Simulation summary

Formula & System & Theory & Remark & Quadrupole interaction constant C_Q of the ⁷¹Ga nucleus [MHz] \\
\hline
InGaZnO₄ (amorphous, low density, 5.24 g/cm³) & Ga atom (bonded to 4 O; 1.90 Å from the defect) at an O vacancy (charge +2; the missing O was bonded to 1 In and 2 Ga; nearest metals Ga at 1.9 Å, Ga at 2.0 Å, In at 2.6 Å, In at 3.0 Å and Zn at 3.5 Å) & HSE06 on r²SCAN geometries & such values missed their lab check; a learned potential made the glass & 25.3 \\